DFT results

formula, system, theory, remark, force acting on the projectile [eV/Å], r_NN(projectile–Si) [Å], vertical distance of the projectile below the host's top atom (negative above it) [Å], kinetic energy E_kin of the bombarding particle [eV]
bare alpha-quartz SiO2(0001) capped by Si–O–Si bridges, "one impact of a neutral 50 eV Ar atom, incident along the normal, aimed at a point 0.1 Å from the highest Si atom, on a line that passes 1.57 Å from O at the top and 1.51 Å from O 0.1 Å below the top, slab at 0 K, at the moment of the greatest force on the projectile", r²SCAN molecular dynamics, "one trajectory, not a mean", 90.0, 1.35, -0.58, 9.52